First-principles data

At the DFT-PBEsol level, tetragonal Ba₂Pb₄HfO₈ in I4/mmm, no. 139 shows an E_f of -1.98 eV/atom.

According to HISS, a (110)-oriented orthorhombic InGaAlP₃ surface in Cmc2₁, no. 36 (7.7 Å thin film) (remark: doubtful: it includes the strain energy of another functional's geometry) has a surface energy σ of 0.81 J/m^2.

At the HSEsol level, a (10-10) film of TaPd₃ (t_film ≈ 14 Å, surface ∥ parent {10-10}_hex, Pt replacing the outermost Pd) shows a WF of 5.23 eV.

According to GAM, a (010)-oriented monoclinic In₃GaPSb₃ surface in Cm, no. 8 (8.8 Å thin film) has an E_vac − E_CBM of 3.69 eV.

At the hybrid DFT (HSE06) level, a neutral C-site vacancy (V_C) (site 3 of 7) in triclinic Zr₃Ta₄C₇ in P1, no. 1 (42-atom cell, μi = μi(pure element)) (remark: doubtful: it includes the strain energy of another functional's geometry) shows a formation energy E_f of 0.52 eV.

According to r2SCAN+SOC, Hf-site Bi (Bi_Hf) in rhombohedral HfNb₄MoN₆ in R3, no. 146 (1-in-4 replacement) (remark: doubtful: it includes the strain energy of another functional's geometry) has a substitution energy E_sub of 8.65 eV.

At the rev-vdW-DF2 level, ZnSc₂Se₄ spinel shows a mean atomic volume of 24.0 Å³/atom.

According to DFT-PBEsol, Ni-site B (B_Ni) in cubic Ni₂SiO₄ in Fd3̄m, no. 227 (1-in-8 replacement) has a substitution energy E_sub of -0.83 eV.